Computed values

Formula & Symmetry & Method & Result \\
\hline
B1 N1 Zr3 & Cmcm & r2SCAN & formation energy -1.07 eV per atom \\
K1 S2 Sb1 & C2/c & an independent-particle absorption spectrum (r2SCAN, shifted to HSE06's gap) & computed height of the onset of absorption above the band gap 0.21 eV; birefringence at 589 nm 0.698; refractive index at 589 nm 2.74 \\